Simulation summary

TiF4* → TiF3* + F* on Ti-precovered, Al-terminated Al3Ti(110) (17.9 Ti/nm²), A = 1.4 nm² | rev-vdW-DF2 (remark: the surface itself rearranges; the program warned about an electronic state) | Ti-F distance in the transition state (breaking bond): 2.70 Å | magnitude of the transition state's imaginary frequency (rigid slab): 63 cm-1 | net Bader charge on the adsorbate in the transition state: -2.20 e